{"formula": "Ge (germanium)", "sg": "Fd-3m", "case": "sheared along [11-2] on (111) with all other stress components relaxed to a constant 2 GPa hydrostatic tension, stress and strain in excess of their hydrostatic values", "xc": "r2SCAN meta-GGA", "lowest phonon frequency on a small supercell's q-grid at shear strain γ = 24.5% (zone-center acoustic modes omitted, negative for an unstable mode) [THz]": 1.96}
{"formula": "hydroxylated anatase TiO2(001), OH_t density = 4.7 nm⁻² (t = terminal)", "case": "reaction OH* + EtSH → SEt* + H2O (surface group's replacement), cell cross-section 1.28 nm² parallel to the surface", "xc": "transition-state theory on rev-vdW-DF2//r2SCAN+rVV10", "remark": "not checked against measurements; the barrier may be largely the molecule's release from another site; the products lie above the transition state", "log10 of the reaction rate per free site in s⁻¹ from the gas at 1 Torr and 100 °C": -2.7, "log10 of the reaction rate per free site in s⁻¹ from the gas at 1 Torr and 200 °C": -2.0, "log10 of the reaction rate per free site in s⁻¹ from the gas at 1 Torr and 300 °C": -1.5, "log10 of the reaction rate per free site in s⁻¹ from the gas at 1 Torr and 400 °C": -1.1, "log₁₀ of the first-order rate constant for reaction from the adsorbed state, in s⁻¹, at 100 °C": 2.7, "log₁₀ of the first-order rate constant for reaction from the adsorbed state, in s⁻¹, at 200 °C": 4.8}
{"formula": "dissociation step *Ir(CH2CHCH2)2(CH2CHCH) → *Ir(CH2CHCH2)2 + *CH2CHCH on the (110) facet of IrAl terminated by both Al and Ir", "xc": "harmonic transition-state theory on optB88-vdW//rev-vdW-DF2", "remark": "the same calculation in rev-vdW-DF2 missed its lab check on barriers; a bond is so stretched that an adsorbate may be little more than its pieces", "log₁₀(k_−1/s⁻¹), reverse step, per site with θ = 1 for each reacting adsorbate, T = 300 °C": 8.2}
{"formula": "beta-silicon carbide", "case": "vacancy on the C sublattice (VC), lowest-energy configuration for each charge state", "xc": "HSE06 hybrid DFT", "remark": "not checked against measurements", "hydrostatic strain-induced shift in formation energy for charge state q = +1 at ΔV/V = -1.5%, with EF at the valence band maximum [meV]": -36, "hydrostatic strain-induced shift in formation energy for charge state q = +1 at ΔV/V = +1.5%, with EF at the valence band maximum [meV]": 24, "change in defect formation energy at -2% biaxial strain in the (001) plane, most favorable orientation, charge state +1, Fermi level at the VBM [meV]": -287, "change in defect formation energy at +2% biaxial strain in the (001) plane, most favorable orientation, charge state +1, Fermi level at the VBM [meV]": 53, "ΔE_form (-1% strain, uniaxial stress ∥ [110], q = +1, EF at VBM, most stable orientation) [meV]": -21, "ΔE_form (+1% strain, uniaxial stress ∥ [110], q = +1, EF at VBM, most stable orientation) [meV]": 10}